Simulation summary

DD-RSH-CAM predicts that Fe on B's site in zinc-blende BP (F-43m) (remark: this method missed its lab check) has a most positive stable charge state of 1 e and a lowest stable charge state of -1 e.
transition-state theory on r²SCAN+rVV10 predicts that bis(tert-butylimido)bis(dimethylamido)molybdenum adsorbed on a full inhibitor layer of acetylacetone (enol) (bound by Hacac + OH* → C5H7O2* + H2O; 3.6 per nm²) on a-Al2O3 with an OH site density of 7.2 sites/nm² (surface cell area 1.11 nm², p = 10 Pa) (remark: not checked against measurements; crowded by its periodic images; one patch of a glass that a learned potential made; the slab has a lower form; with estimated vibrations) has a log10 of the fractional coverage of physisorbed or chemisorbed intact molecules in equilibrium with the gas at 250 °C, not counting reactions of -9.1.
DD-r²SCAN predicts that a Ge vacancy in zinc-blende SiGe (chemically ordered alloy, most stable configuration at every charge state) (remark: the same atoms are lower as another defect; the spin is unsure; not checked against measurements) has a V_rel (q = 0) of -23.1 Å^3, a minimum dE_f/dε over defect orientations for biaxial tensile strain in the (001) plane, charge state 0 of 52 meV/%, a (dE_f/dε_∥)_max over orientations, (001) biaxial strain, tension positive, q = 0 of 381 meV/%, a strain sensitivity of the defect formation energy under [110] uniaxial tensile stress, signed minimum over orientations (q = 0) of 25 meV/% and a strain derivative of the defect formation energy for uniaxial stress along [110] (tensile strain positive), charge state 0, maximum over defect orientations of 184 meV/%.
ωB97M-V/SMD//B3LYP-D4 predicts that the first transition state in the aqueous oxidation of the Ge-Si bond of GeH2-Si on an edge of a ten-atom cage cut from silicon and capped with H, as on a (100) face, with Si elsewhere (a cluster model of SiGe) by HO2⁻ (3 further explicit waters, etchant at 1 mol/L, multistep oxidation; at this point: Si-O forms) has a WBI(Ge–Si_leaving) of 0.97, an IAO charge on the central Ge atom of 0.09 e and a net atomic charge of the leaving Si from IAO population analysis of 0.19 e.
rev-vdW-DF2 predicts that the P_Ti defect 5.1 Å beneath the Si/Ti-terminated (210) surface of TiSi (axes b < c < a, P relaxes off the site) has a z(P) − z(top atoms of clean surface) of -5.70 Å, an off-center displacement of P of 0.84 Å, a minimum P–Si interatomic distance of 2.27 Å, a minimum P–Ti interatomic distance of 2.54 Å, an atoms-in-molecules (AIM) charge of phosphorus of -1.07 e and a largest host-lattice atomic displacement u_max of 0.17 Å.
r²SCAN on r²SCAN+rVV10 geometries gives polar orthorhombic Pca2₁ ZrO2 with Y on an Zr site paired with a vacant O site at the 180° domain wall on (010) (tetragonal mode flipped at the wall with zero polar-layer shift (local Pbca stacking), total defect charge +1, sites (0, 0, 0) and (0.25, -0.25, -0.25) of the nonpolar prototype cell, 3-fold O site, areal pair density 1/(54 Å²)) (remark: not checked against measurements; the defect partly reverses its neighbours; the defect changes its form as the wall passes; uncorrected for its images' field, which can attract the wall) an absolute value of the defect energy difference between the two domains of 0.139 eV.
r²SCAN predicts that a Ga atom (bonded to 4 O; to 5 O without the defect; 2.17 Å from the defect) at an O vacancy (charge +2; the missing O was bonded to 1 In and 3 Ga; nearest metals Ga at 2.2 Å, In at 2.3 Å, Ga at 2.5 Å, Ga at 2.6 Å and Ga at 3.0 Å) in amorphous indium gallium zinc oxide with an atomic ratio of In:Ga:Zn = 1:3:2 (remark: not checked against measurements; a learned potential made the glass; without the cell's charged background, about 0.2 eV higher per unit of positive charge; with the core hole its sign may differ) has an initial-state Ga 1s binding energy relative to the average for gallium in the defect-free film of 0.51 eV and a Ga 1s binding energy shift without final-state effects, relative to the same atom in the absence of the defect of 0.31 eV.
r²SCAN+rVV10 on rescaled rev-vdW-DF2 geometries predicts that N at a subsurface interstitial site of Al-terminated RuAl(100) (9.8 N/nm² adlayer (7 per cell), weakest-bound atom placed in its most stable position 2.15 to 4.3 Å beneath the surface, all others adsorbed) (remark: the same calculation in rev-vdW-DF2 missed its lab check on pure metals) has an energy with respect to surface-adsorbed N of 1.46 eV.
r²SCAN predicts that an In atom (with a share of the trapped electrons; neighbours O at 2.10, 2.16, 2.21 and 2.26 Å; nearest metal Ga at 2.53 Å; 4.94 Å from the defect) at interstitial H (charge -1; as a hydroxyl; nearest metals Ga at 2.6 Å, In at 2.6 Å, In at 2.6 Å, In at 2.7 Å and In at 3.2 Å) in amorphous In-Ga oxide (In:Ga = 1:1) (remark: not checked against measurements; a learned potential made the glass; it may ionize in a larger cell; metals trap two of the electrons, and in HSE06 such forms are almost never as stable as charge +1; without the cell's charged background, about 0.2 eV higher per unit of positive charge; with the core hole its sign may differ) has an initial-state In 1s binding energy relative to the average for indium in the defect-free film of -0.11 eV and an In 1s binding energy shift without final-state effects, relative to the same atom in the absence of the defect of -0.45 eV.
HSE06 on r²SCAN geometries gives a Ga atom (bonded to 4 O; to 5 O without the defect; 2.37 Å from the defect) at an O vacancy holding two H (charge +2; as one H on metal and a hydroxyl; the missing O was bonded to 2 In, 1 Ga and 1 Zn; nearest metals In at 1.6 Å, Ga at 2.4 Å, In at 2.5 Å, Zn at 2.8 Å and In at 3.7 Å) in amorphous indium gallium zinc oxide with an atomic ratio of In:Ga:Zn = 4:1:1 (remark: such values missed their lab check; a learned potential made the glass) a gallium-71 quadrupolar coupling C_Q of -11.5 MHz.
HSE predicts that N on O's site next to N on O's site in monoclinic HfO2 (P21/c) (charge +2, spin 1, on the O site with 3 Hf at a mean 2.08 Å and the O site with 3 Hf at a mean 2.08 Å, about C1 symmetry, nucleus: O with 4 Hf at 2.15 to 2.25 Å, 2.84 Å from the atom with the most spin) (remark: the sign means little, as η is near 1) has a CQ(¹⁷O) of -0.73 MHz and a ηQ of 0.94.
HSE gives an O atom (bonded to 4 Zr at 2.16 to 2.34 Å; 2.4 Å into the monoclinic ZrO2 from the interface) in a stack of monoclinic ZrO2(001) on amorphous SiO2 (remark: one small model of the interface) an O IAO charge (ground state) of -0.84 e.
r²SCAN gives a Zn atom (bonded to 5 O; to 6 O without the defect; 2.81 Å from the defect) at interstitial H (charge +1; as a hydroxyl; nearest metals In at 2.5 Å, In at 2.7 Å, In at 2.8 Å, Zn at 2.8 Å and In at 2.9 Å) in amorphous indium gallium zinc oxide with an atomic ratio of In:Ga:Zn = 2:1:2 (remark: not checked against measurements; a learned potential made the glass; includes a lasting rearrangement of the glass; without the cell's charged background, about 0.2 eV higher per unit of positive charge; with the core hole its sign may differ) an initial-state Zn 1s binding energy relative to the average for zinc in the defect-free film of -0.18 eV and a Zn 1s binding energy shift without final-state effects, relative to the same atom in the absence of the defect of 0.11 eV.
r²SCAN predicts that N-doped 3C-SiC (F-43m, 7.6×10²⁰ cm⁻³, 1.56% of Si sites substituted) (periodic array of neutral dopants, at the undoped r2SCAN lattice, a competing form, site symmetry -43m) (remark: not checked against measurements) has a total-energy difference from the preferred dopant configuration with site point group 3m of 0.41 eV, a mean NN distance dNN of N of 1.748 Å and an off-centre displacement of nitrogen of 0.00 Å.
r²SCAN gives an O atom (bonded to 3 In; 3.32 Å from the defect) at interstitial H (charge -1; as H on metal; nearest metals Ga at 1.6 Å, In at 2.9 Å, Zn at 2.9 Å, In at 3.1 Å and Zn at 3.1 Å) in low-density a-InGaZnO4 (ρ = 4.75 g/cm³) (remark: such values missed their lab check; a learned potential made the glass; the structure isn't a minimum in HSE06; usually not the lowest form at this charge; includes a lasting rearrangement of the glass) a ¹⁷O C_Q of 2.88 MHz and an asymmetry parameter η of the electric field gradient tensor of 0.78.
optB88-vdW//rev-vdW-DF2 gives the reaction Si2H6* → SiH3SiH2* + H* on Si-terminated MnP-type RhSi(011) (axes b < a < c) (remark: the same calculation in rev-vdW-DF2 missed its lab check; no saddle, as the path falls straight to the products) an Ea along the proposed path (from the adsorbed reactant) of 0.05 eV and a barrier along the proposed path, relative to the gas-phase reactant of -0.69 eV.
r²SCAN gives an O atom (bonded to 2 Ga and 1 Zn; 3.58 Å from the defect) at interstitial H (charge -1; as a hydroxyl; nearest metals Ga at 2.4 Å, Zn at 2.4 Å, Ga at 2.7 Å, Ga at 2.9 Å and Ga at 2.9 Å) in amorphous Ga-Zn mixed oxide with a molar Ga-to-Zn ratio of 2:1 (remark: not checked against measurements; a learned potential made the glass; metals trap two of the electrons, and in HSE06 such forms are almost never as stable as charge +1; includes a lasting rearrangement of the glass; without the cell's charged background, about 0.2 eV higher per unit of positive charge; with the core hole its sign may differ) an initial-state O 1s binding energy relative to the average for oxygen in the defect-free film of 0.54 eV and an O 1s binding energy shift without final-state effects, relative to the same atom in the absence of the defect of 0.30 eV.
rev-vdW-DF2//r²SCAN+rVV10 gives the reaction Zn(OCH3)2* → Zn vacancy + Zn(OCH3)2(g) at a top Zn atom (originally bonded to 5 F) on (110) ZnF2 (1.65 nm² surface cell) (remark: not checked against measurements) an energy cost of releasing the etch product from the surface into the gas phase of 3.79 eV.
rev-vdW-DF2 gives the band of the Si-H stretch of SiH bonded to three Si (2 modes per cell) at the reacting site after the step Si-H* + Si(nPr)Cl3 → Si-Si(nPr)Cl2* + HCl on Si(100)-(2×1):H with one H bonded to each Si of every dimer (cell area 1.2 nm²) (remark: the product may have lower forms) a ⟨d⟩ of the stretching bonds of 1.502 Å.
transition-state theory on HSE06-D3(BJ)//r²SCAN+rVV10 predicts that dicarbonyl(cyclopentadienyl)cobalt adsorbed on OH-covered Cu2O(100) (5.6 bridging OH per nm²), a model for native Cu oxide (1.43 nm² supercell) (remark: not checked against measurements) has an Arrhenius activation energy for molecular desorption (250 °C) of 0.75 eV, a log10 of the rate coefficient for molecular desorption in s⁻¹ at 150 °C of 8.2, a log10 of the rate coefficient for molecular desorption in s⁻¹ at 250 °C of 10.0, a log10 of the rate coefficient for molecular desorption in s⁻¹ at 350 °C of 11.1 and a log10 of the rate coefficient for molecular desorption in s⁻¹ at 450 °C of 11.9.
r²SCAN+rVV10 predicts that the reaction In (second layer) + Si (top layer) → In (top layer) + Si (second layer) (direct exchange between the top two layers; the two bonded atoms swap places directly, with no adatom or vacancy to help) on clean Si(001)-2×1 at an in-plane strain of −1.5% (2.29 nm² surface cell) (remark: not checked against measurements; the surface rearranged as it relaxed) has a barrier height of 0.87 eV.
LAK on r²SCAN geometries predicts that an O atom (bonded to 1 In and 2 Ga; 3.93 Å from the defect) at an O vacancy holding one H (charge +1; as H on metal; the missing O was bonded to 2 In and 1 Ga; nearest metals Ga at 1.7 Å, In at 2.1 Å, In at 3.3 Å, In at 3.5 Å and Ga at 3.6 Å) in amorphous indium gallium zinc oxide with an atomic ratio of In:Ga:Zn = 2:3:1 (remark: such values missed their lab check; a learned potential made the glass) has a ¹⁷O C_Q of 5.42 MHz.
r²SCAN predicts that an H atom (of a hydroxyl; nearest O at 0.971 and 2.42 Å; its O has In at 2.15 Å (which has 6 O), In at 2.19 Å (6 O), In at 2.37 Å (5 O)) at interstitial H (charge +1; as a hydroxyl; nearest metals In at 2.6 Å, In at 2.6 Å, In at 2.7 Å, In at 2.8 Å and Zn at 3.5 Å) in amorphous indium gallium zinc oxide with an atomic ratio of In:Ga:Zn = 5:1:6 (remark: such values missed their lab check, which had only other elements; a learned potential made the glass; includes a lasting rearrangement of the glass) has an electric quadrupole coupling constant C_Q of the ²H nucleus of 0.285 MHz and an asymmetry parameter η of the electric field gradient tensor of 0.01.
PBEsol + Landauer transport gives the Σ25 (430)[001] symmetric tilt grain boundary in fcc Au (remark: the same calculation in r2SCAN missed its lab check; may depend on the cell's size) a resistance–area product (RA) of 0.133 fΩ m², an average reflection probability R of 10.7 % and an area-normalized Landauer conductance of 0.8014 ×10¹⁵ S/m².
r²SCAN predicts that Zn/Hf co-substituted wurtzite GaN with cation-site fractions of 8.33% Zn and 8.33% Hf (fully relaxed, single Ga40Zn4Hf4N48 SQS) (remark: not checked against measurements) has a low-frequency dielectric constant for E ⊥ c, clamped cell of 10.19 and an ε∥(0) for E ∥ c at fixed strain of 12.50.
ωB97M-V//ωB97X-D3(BJ) gives the gas-phase dissociation GeH2(PMe3)⁻ (in loosely held pieces) → GeH(PMe3) + H⁻ (remark: not checked against measurements; the ion is at best metastable; a dipole-bound anion wouldn't show in this basis) a dissociation energy at 0 K of 2.06 eV.
HSE06 on r²SCAN geometries predicts that a Zn atom (bonded to 4 O; 3.66 Å from the defect) at an O vacancy (charge +2; the missing O was bonded to 1 In, 1 Ga and 2 Zn; nearest metals Zn at 1.9 Å, Ga at 2.0 Å, In at 2.0 Å, Zn at 2.7 Å and Zn at 3.7 Å) in amorphous In-Ga-Zn oxide (In:Ga:Zn = 2:1:1) (remark: such values missed their lab check; a learned potential made the glass; includes a lasting rearrangement of the glass) has a C_Q (e²qQ/h) of ⁶⁷Zn of 32.2 MHz.
scalar-relativistic CCSD(T) predicts that the sulfur–tin neutral-atom pair in isolation (zero of energy at infinitely separated atoms, lowest electronic state obtained) (remark: not checked against measurements) has an interaction energy at a separation of 0.25 Å of 8467.9 eV, an interaction energy at a separation of 0.3 Å of 5655.7 eV, an interaction energy at a separation of 0.35 Å of 3892.7 eV, an interaction energy at a separation of 0.4 Å of 2730.5 eV, an interaction energy at a separation of 0.45 Å of 1974.1 eV and an interaction energy at a separation of 0.5 Å of 1467.4 eV.
HSE06 (partly with r²SCAN force constants) + T-matrix and Boltzmann transport predicts that substitutional Ti on the C site in 3C-SiC (defect charge +2, off-center Ti resembling an interstitial next to a vacancy, scattering by free carriers excluded, 1e20 defects per cm³) (remark: the same calculation in r2SCAN missed its lab check on dopants that give free carriers; from a small supercell, whose images affect the defect strongly) has a mean rate of pure mass-difference scattering of phonons by defects at 2 THz of 0.12 ns⁻¹, a mean rate of pure mass-difference scattering of phonons by defects at 3 THz of 0.69 ns⁻¹, a mean rate of pure mass-difference scattering of phonons by defects at 4 THz of 2.8 ns⁻¹, a mean rate of pure mass-difference scattering of phonons by defects at 6 THz of 31 ns⁻¹, a mean rate of pure mass-difference scattering of phonons by defects at 8 THz of 99 ns⁻¹ and a mean rate of pure mass-difference scattering of phonons by defects at 12 THz of 37 ns⁻¹.
binary-encounter-Bethe (BEB) theory on Hartree-Fock orbitals with an ωB97M-V threshold predicts that gaseous Ge(allyl)2 (name: bis(allyl)germanium) (remark: not checked against measurements) has a peak electron-impact TICS of 18.7 Å² and an electron energy at the peak of the ionisation cross section of 68 eV.
HSE06 on r²SCAN+rVV10 geometries gives ZnO in the layered hexagonal phase, with the layers constrained to be flat (on a wurtzite-phase (0001) template at +2% epitaxial strain) (remark: this method missed its lab check) a calculated band gap of 2.86 eV.
PBEsol ΔSCF on r²SCAN+rVV10 geometries predicts that an N atom (in C8H21HfN2O2; bonded to 2 C and Hf; one of 2 alike) of the adsorbed product of the step O-Hf(NEtMe)3* + glycol → O-Hf(NEtMe)2(OCH2CH2OH)* + HNEtMe (earlier: Hf(NEtMe)4 binds at O-H and loses NEtMe as HNEtMe) on α-cristobalite SiO2(101) with 4.9 single silanols per nm² (coverage 0.61 per nm²) (remark: not checked against measurements; the product may have lower forms) has a N 1s binding energy shift vs. N bound to 2 C and Hf in gaseous TEMAH of 0.24 eV.